Calculated properties

PET-MAD (a learned potential) run on Mg hop via O–Si⁴⁺–O in a-SiO2 (model A, site 111, θ(Si–O–Si) = 150°, 136°, q = +2) finished: formation energy relative to the equally charged host, with the atom's chemical potential taken in crystalline Si = 1.30 eV, reaction energy ΔE for the diffusion step = -2.94 eV
HSE06 hybrid DFT run on Li diffusion (q = +1) via the O–Si⁴⁺–O path around site 21 (∠Si–O–Si = 150° and 141°) in Si(001)/SiO2 interface model B at a strain of -1.5% finished: formation energy relative to the equally charged host, with the atom's chemical potential taken in crystalline Si = -1.95 eV, reaction energy ΔE for the diffusion step = -0.552 eV, energy barrier for the hop = 0 eV